First-principles data

[G0W0 with the Wannier-Mott model (from r2SCAN)] Ba3In4O9 in R32 (remark: with the binding by the Wannier-Mott model): calculated G0W0+BSE optical gap = 3.24 eV, G0W0-BSE energy of the first direct exciton = 3.26 eV
[r2SCAN] Sc5Sn in Cmcm: calculated E_gap = 0.0 eV
[r2SCAN] As3Sn4 in R-3m, (0001) surface: electron work function = 4.6 eV
[DD-r2SCANH with spin-orbit coupling] CaGe(BO3)2 in R-3: smallest vertical gap relative to the band gap E_g, both from DD-r2SCANH = 0.20 eV
[PBEsol] MnNb36Si23 in Pmm2, (1 0 2) surface, treated as non-magnetic: surface energy γ = 2.6 J m-2
[SCAN] wurtsalt ZnZrN2 in P3m1: average volume per atom = 12 Å3/atom
[PBEsol] CCuNb2S2 in P3m1: average volume per atom = 14 Å3/atom
[r2SCAN (on a learned potential's structures, which DFT didn't relax again where its forces were small, with any size correction from that potential's own relaxations)] hexagonal GdInO3: diffusion barrier of interstitial copper along the most favourable path = 0.543 eV